1. five-coordinate site of ScF$_{3}$(100), ligand transfer F* + TiCl4 → Cl* + TiFCl3, which hands Cl to a top Sc atom (originally bonded to 5 F), simulation cell with a 1.62 nm² cross-section parallel to the surface: HSE06-D3(BJ)//r²SCAN+rVV10 (remark: r2SCAN+rVV10 missed its lab check on barriers; a higher saddle may lie on the way; a lower path may exist) activation energy from the adsorbed state 0.73 eV, E$_{TS}$ relative to the separated reactants -0.87 eV, reverse activation energy from the adsorbed products 0.03 eV
2. intermediate in the gas-phase oxidative addition of H$_{2}$ to CoH(PF$_{3}$)$_{3}$ to give CoH$_{3}$(PF$_{3}$)$_{3}$, on the singlet surface, new bonds made with the old ones still present: r²SCAN-D4//ωB97X-D3(BJ) (ωB97X-V for some structures) (remark: not checked against measurements) enthalpy relative to the separated reactants at 298 K -97.6 kJ/mol
3. CaTiO$_{3}$ in the perovskite structure with 1 Sr and 1 Zr substituting for Ca and Ti, respectively, per 8 f.u., one SQS supercell relaxed to zero stress, P1 symmetry, pseudocubic a ≤ b ≤ c: GGA-PBEsol (remark: not checked against measurements; the perovskite cell's tilts and polarity may come from its cation order; includes local shifts around the defects) average a-axis polar displacement of titanium atoms 0.000 angstrom, average polar shift of Ti in the b direction 0.006 angstrom, mean Ti polar displacement ⟨u$_{c}$⟩ 0.059 angstrom
4. clean Rh(100) surface after uptake of 13.9 F atoms/nm², reaction 1/2 F2(g) → F(surface), simulation cell with a 1.15 nm² cross-section parallel to the surface: r²SCAN+rVV10 (remark: this method missed its lab check; its electronic state is in doubt) average reaction energy from zero to this coverage -2.79 eV, coverage-averaged reaction energy, 10.5 nm⁻² → this coverage -2.34 eV
5. clean Mo(110) surface, surface Mo atom (bonded to 10 Mo, and to Br of the adsorbate; level with the adsorbate-free surface's top heavy atom; one of 9 alike) beside reacted SiBr4 (split into BrSi (on Mo) and 3 × Br (on Mo)), areal coverage of 0.89 per square nanometer: PBEsol ΔSCF on r²SCAN+rVV10 geometries (remark: its lab check passed, but had no case like this; other products may be lower) Mo 3d5/2 core-level binding energy relative to E$_{F}$ (calibrated against one experimental peak) 227.73 eV, ΔE$_{B}$(Mo 3d5/2) relative to the substrate line -0.16 eV
6. bare hexagonal La2O3(0001), band of the antisymmetric deformation of CH3 bonded to Si (6 modes per cell) at the reacting site after the step SiMe3(NMe2) → SiMe3* + NMe2*, 1.2 nm² cell: r²SCAN+rVV10 (remark: such values missed their lab check in r2SCAN+rVV10; the product may have lower forms) harmonic wave number of the lowest-energy mode in the band 1429 cm-1, highest harmonic frequency in the band 1475 cm-1, harmonic frequency (E ⊥ surface) 1469 cm-1, harmonic wavenumber for an electric field parallel to the surface 1441 cm-1
7. 4H-SiC (P63mc), P on Si's site next to vanadium (V, which isn't a vacancy) on Si's site, 4H polytype, charge 0, spin 1, on the quasi-cubic site of Si and the quasi-cubic site of Si, about C1 symmetry, nucleus: Si with 4 C at 1.84 to 1.90 Å, 3.09 Å from the atom with the most spin: DD-PBE0 on HSE06 geometries (remark: the isotropic part lacks core polarization) ²⁹Si a$_{iso}$ -19.5 MHz, ²⁹Si anisotropic HFCC A$_{aniso}$ (A∥ = A$_{iso}$ + 2A_aniso) -0.86 MHz
8. reaction Ni(iPr-amd)2(g) + Si2H6(g) → NiSi2(s) + 6 C2H2(g) + 4 HCN(g) + 12 H2(g), iPr-amd: N,N'-diisopropylacetamidinate: r²SCAN+rVV10//rev-vdW-DF2 (remark: this method missed its lab check, putting depositions too far uphill) electronic energy change of the reaction, ΔE 25.40 eV, Gibbs reaction energy at 200 °C, all gases at 1 bar each 8.90 eV, Gibbs reaction energy at 300 °C, all gases at 1 bar each 6.08 eV, Gibbs reaction energy at 400 °C, all gases at 1 bar each 3.24 eV
9. dissociation of adsorbed HCOOH into adsorbed COOH and H on Ir(100): harmonic transition-state theory on optB88-vdW//rev-vdW-DF2 (remark: the same calculation in rev-vdW-DF2 missed its lab check on barriers) lg(k$_{fwd}$/s⁻¹) at 200 °C 8.3, lg(k$_{fwd}$/s⁻¹) at 300 °C 9.0, lg(k$_{fwd}$/s⁻¹) at 400 °C 9.5, log10 of the site-normalized backward rate constant in s⁻¹ at unit coverages, 300 °C 1.2, log10 γ at 300 °C, γ = reaction probability per gas-surface collision -0.3
10. 2H-MoTe2 (P63/mmc) with I on 1% of the Te sites (2.6×10²⁰ cm⁻³), bulk layered crystal, periodic array of neutral dopants, at the undoped r2SCAN+rVV10 lattice, no spin-orbit coupling: TASK on r²SCAN+rVV10 geometries (remark: not checked against measurements) net magnetic moment per dopant 0.47 Bohr magnetons, local spin moment m_I 0.00 Bohr magnetons, magnetic moment on the neighbours of I 0.41 Bohr magnetons
11. the gas-phase addition VOCl3 + BCl3 → V(BCl2O)Cl4: transition-state theory with Eckart tunneling on CCSD(T)//ωB97X-D3(BJ) (remark: not checked against measurements; may be far slower at low pressure; its basis overbinds saddles with such heavy atoms, so the barrier is probably too low) log₁₀ of the rate coefficient in cm³ molecule⁻¹ s⁻¹ at 100 °C in the high-pressure limit -24.6, log₁₀ of the rate coefficient in cm³ molecule⁻¹ s⁻¹ at 200 °C in the high-pressure limit -22.7, log₁₀ of the rate coefficient in cm³ molecule⁻¹ s⁻¹ at 300 °C in the high-pressure limit -21.4, log₁₀ of the rate coefficient in cm³ molecule⁻¹ s⁻¹ at 400 °C in the high-pressure limit -20.5
12. bare amorphous InGaZnO4, one impact of a neutral 5 eV F atom, incident along the normal, aimed at a point 0.1 Å from the highest In atom, on a line that passes 1.69 Å from O at the top and 0.10 Å from In 1.2 Å below the top, slab at 0 K, at the moment of the greatest force on the projectile: RPBE on r²SCAN geometries (remark: not checked against measurements; one trajectory, not a mean; a learned potential made the glass) potential energy change ΔE$_{pot}$ from the resting slab and far-off projectile 4.05 eV
13. an N vacancy near the interface of SiO2 on the polar faces of GaN, 3.2 Å into the GaN from interface 2, the N face, (000-1), of GaN against SiO2, at a site bonded to 4 Ga: HISS (remark: one site in one model; not converged with the cell's size; the same calculation in HSE06 missed its lab check) thermodynamic charge transition level ε(+3/+1) referenced to the GaN valence band maximum 1.22 eV
14. Ge on Hf's site near the interface of amorphous HfO2 on amorphous SiO2, 0.1 Å into the amorphous HfO2 from interface 2, at a site bonded to 7 O, Fermi level at the VBM of amorphous HfO2, against Ge and hcp Hf: HISS (remark: one site in one model; includes a wider rearrangement of the stack; a hybrid's energy for a metal is a doubtful reference; not checked against measurements) E^f (q = +2) 4.04 eV
15. gas-phase ligand exchange MeCpPtMe3 + Al(CH$_{3}$)$_{2}$Cl → MeCpPtMe2Cl + Al(CH$_{3}$)$_{3}$: ωB97X-D3(BJ) 298 K reaction entropy at 1 bar -3.2 J/(mol K)
16. reaction Al(N(CH3)2)I2* → AlI2* + N(CH3)2* on Al/Cu-terminated η2-CuAl(001) (axes b < c < a): rev-vdW-DF2 (remark: this method puts whole depositions too far uphill) energy of reaction with all species adsorbed separately 0.45 eV
17. amorphous SiO$_{2}$ slab bearing 4.1 OH per square nanometer of surface, band of the bend of OH bonded to Si (mixed with the Si-O stretch of OH bonded to Si; umbrella of SiH3 bonded to O; the 2nd highest in wavenumber of 3 such; one mode per cell) at the reacting site after the step O-H* + SiH3(NiPr2) → O-SiH3* + HNiPr2, cell covering 1.5 square nanometres: rev-vdW-DF2 (remark: not checked against measurements; one small patch, and a learned potential made the glass; the product may have lower forms) per-cell infrared absorption intensity for light polarized normal to the surface 160 km/mol
18. MgO (Fm-3m), Fe on Mg's site, charge -1, spin 3/2, about D2h symmetry, nucleus: O with 5 Mg at 2.00 to 2.08 Å and 1 Fe at 2.23 Å, 2.23 Å from the atom with the most spin, mean of 4 alike: r²SCAN on HSE06 geometries (remark: the sign means little, as η is near 1) e²qQ/h for ¹⁷O -0.34 MHz
19. the aqueous cleavage of the Ge-O bond of Ge(OH)3-OGe(OH)3 (a cluster model of GeO2) by water, 2 further explicit waters, in pure water, associative path: ωB97M-V/C-PCM//B3LYP-D4 (remark: this method missed its lab check) G(reactant complex) − G(separated reactants) at 25 °C 9.1 kJ/mol, Gibbs free energy change at 25 °C from the separated reactants to transition state 1 (Ge-O bond-forming step) 26.6 kJ/mol, ΔG for forming the first intermediate, an adduct, from the separate reactants at 25 °C 19.9 kJ/mol, Gibbs free energy of the second intermediate (adduct) relative to the separated reactants at 25 °C 67.0 kJ/mol, Gibbs free energy change from the separated reactants to the product complex at 25 °C 13.0 kJ/mol
20. bilayer of GaSe-type GaInS2 (S-Ga-In-S from the bottom) in AbbA BaaB stacking, stacking sequence read from the bottom up, capital letters denote anions: HSE06-D3(BJ) on r²SCAN+rVV10 geometries (remark: not checked against measurements) dipole potential step (upper vacuum relative to lower vacuum) -835.6 mV
21. the reaction Hf(NH)Cl4* → Hf(HCl)NCl3* on Hf/N-terminated HfN(100): harmonic transition-state theory on RPBE//rev-vdW-DF2 (remark: a lower path, on which other bonds change too, may exist; only an estimate, as no saddle converged) lg(k$_{fwd}$/s⁻¹) at 200 °C -17.8, lg(k$_{fwd}$/s⁻¹) at 300 °C -12.1, lg(k$_{fwd}$/s⁻¹) at 400 °C -8.1, base-10 logarithm of the reverse reaction rate constant in s⁻¹ at 300 °C 6.9
22. layered hexagonal GaN co-doped with 16.7 cat% Mg and 16.7 cat% Si, held flat, 0% biaxial strain relative to the wurtzite phase's (0001) plane, one Ga$_{32}$Mg$_{8}$Si$_{8}$N$_{48}$ SQS cell: DFT-LDA (remark: not checked against measurements) a lattice parameter 3.143 angstrom, c-axis length 4.855 angstrom
23. a Ge dangling bond (backed by two Ge and one Si) near the interface of SiO2 on relaxed Si0.25Ge0.75(001), 0.5 Å into the Si0.25Ge0.75 from interface 2, total charge 0, reaction: Ge-H + HF → Ge-F + H2: r2SCAN meta-GGA (remark: one path at one site in one model; the products have a lower arrangement; only H's modes are counted; not checked against measurements) ΔE$_{ZPE}$‡ (forward, H) -0.126 eV, ZPE(TS) − ZPE(initial state), D isotope -0.089 eV, ZPVE correction to the reverse reaction barrier with H -0.050 eV, change in reverse barrier height due to zero-point energy, D case -0.035 eV, ZPE(final state) − ZPE(initial state), H isotope -0.076 eV, ZPE correction to ΔE$_{rxn}$ with D in place of H -0.054 eV
24. wurtzite GaN, Ir on the Ga site, charge 0, spin 1, about Cs symmetry, nucleus: Ir with 4 N at 2.02 to 2.13 Å, part of the defect and with the most spin: r²SCAN on HSE06 geometries site spin magnetisation (Voronoi-cell integration) 1.196 electrons